{"compound": "Si(100) (2×1) surface with two H per dimer, one on each dimer atom", "system": "reaction Si-H* + VOCl3 → Si-VOCl2* + HCl (ligand exchange on a hydrogen-ended surface), 1.18 nm² cell", "method": "transition-state theory on RPBE//r2SCAN+rVV10", "remark": "not checked against measurements", "log10 of the gas-surface reaction rate in s⁻¹ per free site at a reactant gas pressure of 1 Torr and 100 °C": -25.0, "log10 of the gas-surface reaction rate in s⁻¹ per free site at a reactant gas pressure of 1 Torr and 200 °C": -19.4, "log10 of the gas-surface reaction rate in s⁻¹ per free site at a reactant gas pressure of 1 Torr and 300 °C": -15.8, "log10 of the gas-surface reaction rate in s⁻¹ per free site at a reactant gas pressure of 1 Torr and 400 °C": -13.1}
{"compound": "H-covered Ge(110) with one adatom bound to each topmost Ge", "system": "etch step (*Ge)(*GeH)2GeI + HI(g) → (*GeH)2GeI2 + *GeH (HI breaking the Ge-Ge back bond), 1.36 nm² cell", "method": "transition-state theory on r2SCAN+rVV10", "remark": "this method missed its lab check on barriers; other bonds change too", "log₁₀[r(1 Torr, 25 °C)/s⁻¹] for reaction from the gas phase (r per free site)": -26.5, "log₁₀[r(1 Torr, 250 °C)/s⁻¹] for reaction from the gas phase (r per free site)": -13.7, "log₁₀[r(1 Torr, 600 °C)/s⁻¹] for reaction from the gas phase (r per free site)": -6.7, "base-10 logarithm of the first-order rate constant in s⁻¹ for reaction of the adsorbed reactant at 25 °C": -20.0, "base-10 logarithm of the first-order rate constant in s⁻¹ for reaction of the adsorbed reactant at 250 °C": -6.1}
{"compound": "crystalline SiO2 in the α-cristobalite form, (101) face, with 4.9 F atoms/nm²", "system": "ligand transfer F* + CF3COOH → CF3COO* + HF, which hands CF3COO to a top Si atom (originally bonded to 3 O and 1 F), 1.63 nm² cell", "method": "transition-state theory on ωB97M-V//r2SCAN+rVV10 with a CCSD(T) cluster correction", "remark": "r2SCAN+rVV10 missed its lab check on barriers", "log10 of the rate of passing over the activation barrier in s⁻¹ per available site, gas reactant at 1 Torr, 150 °C": -10.6, "log10 of the rate of passing over the activation barrier in s⁻¹ per available site, gas reactant at 1 Torr, 250 °C": -8.6, "log10 of the rate of passing over the activation barrier in s⁻¹ per available site, gas reactant at 1 Torr, 350 °C": -7.2, "log10 of the first-order rate constant in s⁻¹ for reaction of the adsorbed reactant at 150 °C": -4.0, "log10 of the first-order rate constant in s⁻¹ for reaction of the adsorbed reactant at 250 °C": -1.0, "log10 of the first-order rate constant in s⁻¹ for reaction of the adsorbed reactant at 350 °C": 1.0}